Simulation summary

RPBE predicts that the (112̄0) face of hexagonal Ni₂Sn in #194 has a H adsorption energy (RPBE) of -0.52 eV, a S adsorption energy (RPBE) of -1.333 eV and a DFT-RPBE ΔΔE_ads(H − S) of 0.81 eV.